Calculated properties

ZrHfAg (space group P4/nmm) by MS2 => enthalpy of formation -0.05 eV per atom
AgLiO4ThTl2 (space group #8) by MACE-MPA-0 (machine-learned potential) => enthalpy of formation -1.86 eV per atom
LaAlO3 (space group P21/m) by DFT-PBEsol => enthalpy of formation -3.34 eV per atom [measured: LaAlO3 (perovskite, R-3c): formation enthalpy = -1801.6 kJ/mol (298 K)]
Au7Ge (space group #225) by DFT-HSE06 => enthalpy of formation 0.06 eV per atom
Au2BaMg (space group #166) by BEEF-vdW => enthalpy of formation -0.68 eV per atom
F6InNa2Tl (space group #146) by r2SCAN+D4 (remark: doubtful: it includes the strain energy of another functional's geometry) => enthalpy of formation -2.72 eV per atom
AsB2Ga2PSb2 (space group #5) by DFT-r2SCAN => enthalpy of formation -0.01 eV per atom
AlCY2Zn (space group #123) by DFT-HSE06 => enthalpy of formation -0.39 eV per atom
Li2NaS9 (space group #44) by DFT-HSE06 => enthalpy of formation -0.41 eV per atom
Ge2Zr (space group #70) by DFT-PBEsol => enthalpy of formation -0.65 eV per atom
Al4Au5Ca2Pt (space group #65) by DFT-r2SCAN => enthalpy of formation -0.66 eV per atom
Ag3In2 (space group #164) by r2SCAN+SOC => enthalpy of formation -0.03 eV per atom